Within r2SCAN+rVV10, SiH2(NEt2)2 adsorbed on bare α-quartz SiO2(0001), closed by siloxane bridges (molecular adsorbate, areal density 0.70 nm⁻²) is found to have a surface deformation energy of 0.00 eV, an E(adsorbate in adsorbed geometry) − E(relaxed free adsorbate) of 0.01 eV, an interaction energy (E_int) of the distorted fragments, adsorbate and surface of -0.57 eV and a nonlocal correlation contribution to the adsorption energy (dispersion) of -0.45 eV.